Computed values

r²SCAN+rVV10 gives a free-standing (101) film of 12 cation layers cut from polar orthorhombic (Pca21) HfO2 (polar axis c, with 3 H2O taken up on each face and 1 × (H⁺ taken off on the positive face and H⁺ added on the negative face) per 36 Å² cell) (remark: not checked against measurements; the bare film is only metastable) a change in total energy per cell when the adsorbate-free film takes up H₂O (negative if stabilizing) of -11.787 eV.
r2SCAN gives an O atom (bonded to 3 Ga; 2.50 Å from the defect) at interstitial H (charge -1; as H on metal; nearest metals Ga at 1.6 Å, Ga at 2.3 Å, Ga at 2.4 Å, Ga at 2.9 Å and In at 3.2 Å) in amorphous In-Ga-O with In:Ga = 1:5 (remark: such values missed their lab check; a learned potential made the glass; usually not the lowest form at this charge) a ¹⁷O C_Q of 6.26 MHz and a quadrupolar asymmetry parameter η_Q of 0.57.
r²SCAN+rVV10 predicts that the reaction PCl3(g) → PCl2* + Cl* (dissociative adsorption) at two bonded surface atoms (bare Ge and bare Ge) on hydrogen-passivated germanium (110) surface outside the reaction site (1.36 nm² cell) has a formed P-Ge bond length in the final state (FS) of 2.41 Å and a formed Cl-Ge bond length in the final state (FS) of 2.20 Å.
r2SCAN gives Ru (space group Fm3̄m) (in biaxial tension in (111), equal strains in the plane, free along its normal) (remark: run without spin, though a magnetic state lies lower at the highest stress; past the first instability in r2SCAN) a smallest elastic wave modulus when biaxially strained by 4% of 91.4 GPa, a smallest elastic wave modulus when biaxially strained by 8% of 53.8 GPa and a smallest elastic wave modulus when biaxially strained by 12% of 28.7 GPa.
ωB97M-V//ωB97X-D3(BJ) gives the protolysis MoO₂Cl₂ + CH₃C(O)OH → MoO₂(CH₃C(O)O)Cl + HCl (gas phase) an Eckart-barrier tunneling enhancement factor at the highest saddle point at 100 °C of 1, an Eckart-barrier tunneling enhancement factor at the highest saddle point at 200 °C of 1, an Eckart-barrier tunneling enhancement factor at the highest saddle point at 300 °C of 1 and an Eckart-barrier tunneling enhancement factor at the highest saddle point at 400 °C of 1.
r2SCAN gives cleavage on the (10-11) plane of Y (space group P6₃/mmc) (cut between atomic planes 2.32 Å apart) (remark: a lower, probably false magnetic state was set aside) a rigid-body separation energy E_sep at a crack opening of 1.05 Å of 0.686 J/m2, a rigid-body separation energy E_sep at a crack opening of 1.4 Å of 0.985 J/m2, a rigid-body separation energy E_sep at a crack opening of 1.9 Å of 1.355 J/m2, a rigid-body separation energy E_sep at a crack opening of 2.6 Å of 1.731 J/m2, a rigid-body separation energy E_sep at a crack opening of 3.6 Å of 2.019 J/m2 and a decohesion energy for complete rigid separation of 2.176 J/m2.
HSE06 on r²SCAN+rVV10 geometries gives a ZrSSe (Se-Zr-S from the bottom) on PtSe₂ bilayer with the PtSe₂ layer on AbC and the ZrSSe layer on BcA sites (sites lettered from the bottom, anions in capitals, strained to a common lattice) (remark: not checked against measurements) a calculated VBM–CBM gap of 1.1 eV.
HSE06 on r²SCAN geometries predicts that an In atom (with a share of the trapped electrons; neighbours O at 2.13, 2.18, 2.22, 2.25 and 2.62 Å; nearest metal Zn at 2.74 Å; 1.96 Å from the defect) at an O vacancy (charge 0; the missing O was bonded to 3 In and 1 Zn; nearest metals Zn at 1.6 Å, In at 2.0 Å, In at 2.0 Å, In at 2.9 Å and In at 3.1 Å) in amorphous In-Zn-O with In:Zn = 1:1 (remark: such values missed their lab check, which had only other elements; a learned potential made the glass) has a quadrupole coupling constant C_Q of ¹¹⁵In of 258 MHz and a quadrupolar asymmetry parameter η_Q of 0.67.
rev-vdW-DF2 predicts that HfSSe(S-Hf-Se)/SnS₂ in AbC AbC stacking, HfSSe on top and its atoms listed from the bottom (sites lettered from the bottom, anions in capitals, strained to a common lattice) (remark: not checked against measurements) has a Δφ (electrostatic potential in vacuum, above minus below) of 64.9 mV, an interlayer shear mode (SM) frequency for rigid layers of 17.5 1/cm and a rigid-layer LBM frequency of 32.1 1/cm.
r²SCAN molecular dynamics predicts that the recoil ejection of Cl from the surface of H-passivated Si(100)-2×1 (one H on every dimer atom) after an uptake of 2.5 HCl/nm² (kick along the outward normal to the Cl atom, which has 1 Cl-Si bond to the surface and is outermost, 1.18 nm² cell at 0 K, one trajectory after a recoil of 4.792 eV, the departing fragment being the kicked atoms with any ligands that hung on them, less any that have broken away) has a KE_⊥ of the departing fragment at 10.2 fs of 4.23 eV, a KE_⊥ of the departing fragment at 22.09 fs of 3.03 eV, a KE_⊥ of the departing fragment at 35.26 fs of 1.82 eV, a KE_⊥ of the departing fragment at 57.26 fs of 0.46 eV, a KE_⊥ of the departing fragment at 118.86 fs of 0.17 eV and a KE_⊥ of the departing fragment at 190.52 fs of 0.40 eV.
BEEF-vdW on rev-vdW-DF2 geometries gives an ordered monolayer of the thiol C8H18S (R-SH → RS* + H*, R = octyl, H* on a surface anion) on clean (11̄02) facet of α-phase Al₂O₃ (4.11 molecules per nm², 1 per cell) (remark: not checked against measurements) a reaction energy per molecule relative to the uncoated surface and gas-phase molecules (negative = favorable) of -1.52 eV.
r²SCAN+rVV10 predicts that the band of the symmetric Si-C stretch of CH3 bonded to Si (mixed with the symmetric Si-O stretch of O bonded to two Si; motion of the slab's own bonds; one mode per cell) at the reacting site after the step O-H* + SiMe3(OEt) → O-SiMe3* + EtOH on amorphous SiO₂ with 4.1 OH/nm² (1.5 nm² cell) (remark: such values missed their lab check in r2SCAN+rVV10; one small patch, and a learned potential made the glass; the product may have lower forms; less sure, as it couples to atoms that were held) has a ν̃_harm of 599 1/cm and a harmonic wavenumber ν̃ of the deuterated analogue (D instead of H) of 547 1/cm.
r²SCAN+rVV10 gives the reaction La(OH)* + F* + H2O(g) → La(OH)2* + HF(g) at a top La atom (originally bonded to 9 F) on LaF₃(0001) surface (1.33 nm² cell) (remark: not checked against measurements) a reaction energy of the ligand uptake step of 0.61 eV.
HSE06 gives gallium-site vanadium in zinc-blende GaAs (space group F4̄3m) (charge -1, spin 3/2, about C3v symmetry, nucleus: Ga with 4 As at 2.42 to 2.46 Å, 4.15 Å from the atom with the most spin, mean of 3 alike) (remark: the isotropic part lacks core polarization) a smallest-magnitude principal value of the ⁶⁹Ga hyperfine tensor of 64.7 MHz, a middle principal value of A(⁶⁹Ga) by magnitude of 64.9 MHz and a largest-magnitude principal value of the ⁶⁹Ga hyperfine tensor of 68.9 MHz.
PBEsol on HSE06 geometries predicts that the complex formed by hafnium-site tantalum and the oxygen vacancy in ordered Hf₀.₅Zr₀.₅O₂ (space group Pc) (polar orthorhombic phase, Hf and Zr in alternate (001) planes, charge 0, spin 1/2, on the O site with 2 Hf and 2 Zr at a mean 2.19 Å, about C1 symmetry, nucleus: Zr with 6 O at 2.07 to 2.21 Å, 3.32 Å from the atom with the most spin) (remark: hardly checked against measurements for such a metal; the isotropic part lacks core polarization) has an anisotropic component (A∥ − A_iso)/2 of the ⁹¹Zr hyperfine tensor of -2.36 MHz.
r²SCAN on r²SCAN+rVV10 geometries gives intact adsorbed AlMe2Cl on bare monoclinic ZrO2(-111) (coverage 0.75 per nm²) a vacuum-level shift upon adsorption (vs. the adsorbate-free surface) of 0.21 eV.
PW6B95-D3(BJ)//ωB97X-D3(BJ) predicts that the gas-phase oxidative addition Cu(acac) + NH3 → CuH(acac)(NH2) (acac: acetylacetonate) (remark: the same calculation in ωB97M-V missed its lab check on transition metals' reaction enthalpies; a species has a lower, rearranged form; a species is a high-lying triplet, not what would really form) has an enthalpy of reaction at 298 K of 210.8 kJ mol⁻¹.
PBE0-D3(BJ)//ωB97X-D3(BJ) predicts that the gas-phase reaction MoCp2 + C6H5OH → MoH(OC6H5)Cp2 (second reactant: a molecular model of a phenolic hydroxyl; surface modeled: an oxidised carbon mask, or a resist) (remark: not checked against measurements) has a ΔH‡ (298 K, singlet path, vs. separated reactants) of 33.6 kJ mol⁻¹.
RPBE on r²SCAN geometries predicts that aluminum-site osmium in CuAl₂ (space group I4/mcm) (rich limits set by the pure elements or spontaneous vacancies, ignoring other compounds) (remark: not checked against measurements) has an Os impurity formation energy in the Cu-rich limit, referenced to bulk Os of 0.59 eV and an Os impurity formation energy in the Al-rich limit, referenced to bulk Os of 0.82 eV.
LC-ωPBE-D3(BJ)/SMD//B3LYP-D4 predicts that the Mo-O hydrolysis step in acidic wet etching of MoO₃ (modeled by the MoO₂(OH)-OMoO₂OH cluster) with aqueous H₃O⁺ (6 further explicit waters, etchant at 1 mol/L, hydrolysis) (remark: this method missed its lab check; the change with temperature is unreliable; the metal has fewer neighbors than in many solids, so may react far more easily than its film; the metal may hold too few waters; ωB97M-V's barriers on metals are below measured ones; forms with a further bridge, which can be much lower, were left out) has a log10(k_Eyring/s⁻¹) per bond at 80 °C with 1 mol/L etchant of 6.2 and a log10(k_Eyring/s⁻¹) per bond at 160 °C with 1 mol/L etchant of 5.5.
r²SCAN+rVV10 predicts that the reaction O(g) → O(surface) on Ta(110) surface carrying 3.3 adsorbed oxygen atoms per nm², with no termination before adsorption (0.92 nm² cell) (remark: this method missed its lab check) has a mean reaction energy between zero coverage and this coverage of -8.27 eV.
HSE06 predicts that the complex formed by silicon-site aluminum and silicon-site beryllium in 4H-SiC (4H polytype, charge 0, spin 1/2, on the hexagonal site of Si and the quasi-cubic site of Si, about Cs symmetry, nucleus: C with 3 Si at 1.86 to 1.87 Å and 1 Be at 2.10 Å, with the most spin, mean of 2 alike) (remark: the ground state is unsure; may be spin-contaminated) has an isotropic ¹³C hyperfine coupling constant of 48.2 MHz, a dipolar part of the ¹³C hyperfine interaction, (A∥ − A_iso)/2 of 37.2 MHz, an integrated spin magnetization in the atom's Voronoi volume of 0.403 electrons, a l = 0 projected spin population in the atom's PAW sphere of 0.014 electrons and a p-orbital spin population in the atom's PAW sphere of 0.217 electrons.
r2SCAN gives an O atom (bonded to 1 In and 3 Zn; 2.54 Å from the defect) at interstitial H (charge -1; as a hydroxyl; nearest metals Zn at 2.4 Å, In at 2.5 Å, Zn at 2.6 Å, In at 2.7 Å and Zn at 2.7 Å) in amorphous In-Zn oxide (In:Zn = 1:2) (remark: not checked against measurements; a learned potential made the glass; it may ionize in a larger cell; metals trap two of the electrons, and in HSE06 such forms are almost never as stable as charge +1; without the cell's charged background, about 0.2 eV higher per unit of positive charge; with the core hole its sign may differ) an initial-state O 1s core-level binding energy shift relative to the O average in the defect-free film of 0.15 eV and an initial-state contribution to the O 1s binding energy shift, referenced to the same atom with no defect present of -0.08 eV.
HSE06 gives the complex formed by the nitrogen vacancy and the hydrogen interstitial in β-Si₃N₄ (space group P6₃/m) (on the N site with 3 Si neighbours at a mean 1.74 Å, net spin 0 μB at charge 0 and 1 μB at charge -1, in a metastable form at charge 0) (remark: one charge is never the lowest (negative U); one vibration describes it poorly; such values missed their lab check) a Huang–Rhys factor in charge state 0, starting from the geometry of charge state -1 of 29, an effective phonon energy ħΩ in charge state 0, along the 0/-1 configuration coordinate of 47 meV, a Huang–Rhys factor in charge state -1, starting from the geometry of charge state 0 of 30, an effective phonon energy ħΩ in charge state -1, along the 0/-1 configuration coordinate of 42 meV and an emission FWHM at 0 K for hole capture in charge state -1 of 0.54 eV.
r2SCAN gives the complex formed by germanium-site aluminum and germanium-site phosphorus in α-quartz GeO₂ (charge 0) (remark: such values missed their lab check) an O 1s binding energy shift from the defect-free crystal in the initial-state approximation, for one atom 2.9 Å from the defect centre (lower value of 2 site types at this distance) of -1.30 eV, an initial-state O 1s core-level binding energy shift relative to the pristine crystal for an atom 2.9 Å from the defect center (higher value of 2 inequivalent site types at that distance) of 0.12 eV, an initial-state Ge 2p BE shift vs. pristine bulk (one atom, 3.5 Å from defect center) of 0.47 eV, an initial-state Ge 2p BE shift vs. pristine bulk (one atom, 3.6 Å from defect center) of -0.47 eV, an initial-state Ge 2p BE shift vs. pristine bulk (one atom, 3.8 Å from defect center) of 0.47 eV and an initial-state Ge 2p BE shift vs. pristine bulk (one atom, 3.9 Å from defect center) of -0.47 eV.
RPBE//rev-vdW-DF2 gives the CCHCHCHCHC/Ir(100) adsorption system (remark: the same calculation in rev-vdW-DF2 missed its lab check) an E_f (vs. CH₄(g), H₂(g)) of 7.39 eV.
TASK on r²SCAN+rVV10 geometries gives (001)-oriented polar orthorhombic HfO₂ (space group Pca2_1) between short-circuited (110)-oriented molybdenum electrodes (8 cation planes thick, bcc Mo strained to fit the film, abrupt single-domain model, polarization counted from cubic fluorite, with 1/2 O added and 1/2 H added for each outermost cation at its top interface, at the bottom electrode) (remark: the same calculation in r2SCAN+rVV10 missed its lab check; includes any change in the interface's bonding) an electron barrier with polarization pointing away from the electrode minus that with it pointing toward the electrode of -0.54 eV.
LAK on r²SCAN geometries predicts that an O atom (bonded to 3 Ga; 3.24 Å from the defect) at an O vacancy (charge +2; the missing O was bonded to 2 Ga and 1 Zn; nearest metals Zn at 1.9 Å, Ga at 2.5 Å, Ga at 2.8 Å, Ga at 2.8 Å and Ga at 3.2 Å) in amorphous Ga-Zn oxide (Ga:Zn = 2:1) (remark: such values missed their lab check; a learned potential made the glass) has a ¹⁷O C_Q of 4.88 MHz.
DD-RSH-CAM predicts that indium-site barium in ordered In₀.₅Al₀.₅P (space group P4̄m2) (remark: a charge may not be stable; this method missed its lab check) has a trap level E_t − E_v (+/0) of 0.66 eV, a trap depth E_c − E_t (+/0) of 1.72 eV, a trap level E_t − E_v (0/−) of 0.79 eV and a trap depth E_c − E_t (0/−) of 1.59 eV.
HSE06 on r²SCAN+rVV10 geometries gives a bilayer of GaSe-type Ga2SeTe (Se-Ga-Ga-Te from the bottom) on GaSe-type Ga2SeTe (Te-Ga-Ga-Se from the bottom) in AbbA BaaB stacking (sites lettered from the bottom, anions in capitals) (remark: not checked against measurements) an energy of the top of the valence band measured from the vacuum level on the upper side, at 0.07 of the distance from Γ to K of -5.466 eV, a proportion of the valence-band-edge state localised in layer 1 from the bottom of 50 %, a proportion of the valence-band-edge state localised in layer 2 from the bottom of 50 %, a vacuum-aligned CBM at the Gamma point (top-side vacuum reference) of -3.595 eV, a contribution of layer 1 from the bottom to the conduction band minimum of 50 % and a contribution of layer 2 from the bottom to the conduction band minimum of 50 %.
HSE06 gives the chlorine interstitial in Al₇BN₈ (space group Cm) (an ordered alloy) a d_NN(Cl–B) at q = -3 of 1.79 Å.
RPBE predicts that Sn on the Si site at the (131) twin boundary in C54 TiSi₂ (one solute atom per 0.73 nm², with a the shortest axis and c the longest) (remark: not checked against measurements) has a change in Griffith work of interfacial separation per solute atom (Rice-Wang, negative if embrittling), solute at the energetically preferred site on either fracture surface of -1.46 eV.